Calculated properties

DFT (PBE) predicts that HfWC (P3m1) (remark: without LO-TO splitting) has a highest zone-center phonon of 637 cm-1. MACE-MPA-0 (machine-learned potential) predicts that MgInAlO4 (R3m) (remark: without LO-TO splitting) has a highest zone-center phonon of 670 cm-1. PET-OMAD-S (machine-learned potential) predicts that HfTiMo2C4 (C2/m) (remark: without LO-TO splitting) has a highest zone-center phonon of 748 cm-1. Stillinger-Weber (force field) gives CdHgZnTe3 (P3m1) (remark: without LO-TO splitting) a highest zone-center phonon of 263 cm-1. PET-OMAD-S (machine-learned potential) gives BaLaBi (Imm2) (remark: without LO-TO splitting) a highest zone-center phonon of 101 cm-1. DFT (PBEsol) predicts that MoGeSi (I4mm) (remark: without LO-TO splitting) has a highest zone-center phonon of 365 cm-1. MACE-MPA-0+D3(BJ) (machine-learned potential) gives InSb3Se3Te3 (Cm) (remark: without LO-TO splitting) a highest zone-center phonon of 185 cm-1. PET-OMat-S (machine-learned potential) predicts that Mn2ZnS3 (Immm) (remark: not the ground state; without LO-TO splitting) has a highest zone-center phonon of 243 cm-1. DFT (PBEsol) gives MnCuCdAl (P4mm) (remark: without LO-TO splitting) a highest zone-center phonon of 311 cm-1. PET-OMat-S (machine-learned potential) gives GaBP2 (R3m) (remark: without LO-TO splitting) a highest zone-center phonon of 709 cm-1. SevenNet-0 (machine-learned potential) gives Ag2Tl2AsCl (Pmn21) (remark: without LO-TO splitting) a highest zone-center phonon of 240 cm-1. MEAM (force field) gives CoCu (P2/m) (remark: without LO-TO splitting) a highest zone-center phonon of 246 cm-1. PET-OMAD-S (machine-learned potential) gives CuSn4 (Ccce) (remark: without LO-TO splitting) a highest zone-center phonon of 159 cm-1. SevenNet-0 (machine-learned potential) predicts that Fe2GeSi (P21) (remark: without LO-TO splitting) has a highest zone-center phonon of 372 cm-1. DFT (PBEsol) gives TlBiSeTe (R3m) (remark: without LO-TO splitting) a highest zone-center phonon of 124 cm-1. DFT (PBEsol) predicts that Cs2GeCS (P-6m2) (remark: without LO-TO splitting) has a highest zone-center phonon of 434 cm-1. PET-OMAD-S+D3(BJ) (machine-learned potential) predicts that MoSeTe (Pmma) (remark: without LO-TO splitting) has a highest zone-center phonon of 326 cm-1. DFT (PBEsol) gives GaAlPSb (P3m1) (remark: without LO-TO splitting) a highest zone-center phonon of 416 cm-1. PET-OMAD-S+D3(BJ) (machine-learned potential) predicts that Bi2Sb2Se3Te3 (Cm) (remark: without LO-TO splitting) has a highest zone-center phonon of 176 cm-1. MACE-MPA-0 (machine-learned potential) gives NbWCr2N2 (P4/nmm) (remark: without LO-TO splitting) a highest zone-center phonon of 560 cm-1. PET-OMat-S+D3(BJ) (machine-learned potential) gives WMo2Si6 (C222) (remark: without LO-TO splitting) a highest zone-center phonon of 437 cm-1. PET-OMAD-S (machine-learned potential) gives Hg2AsI (R3m) (remark: without LO-TO splitting) a highest zone-center phonon of 198 cm-1. PET-OMat-S (machine-learned potential) gives Ga5AsSb4 (Cm) (remark: without LO-TO splitting) a highest zone-center phonon of 231 cm-1. PET-OMAD-S (machine-learned potential) gives Ta2Nb4C3 (C2/m) (remark: without LO-TO splitting) a highest zone-center phonon of 662 cm-1.